First-principles data

[binary-encounter-Bethe (BEB) theory on G0W0 levels//ωB97X-D3(BJ)] gaseous La(SH), name: (sulfanyl)lanthanum (remark: not checked against measurements; spin-contaminated): maximum total electron ionization cross section σ_max = 13.3 Å², electron impact energy at maximum σ_ion = 46 eV
[RPBE//rev-vdW-DF2] elementary step MoOCl4* + Al* ⟶ MoOCl3* + AlCl* on Al-precovered Mo(110) at 14.3 Al per nm², simulation cell of 1.12 nm² in the surface plane (remark: it may split as it lands; only an estimate, as no saddle converged): reaction barrier referenced to the separately adsorbed reactants = 0.82 eV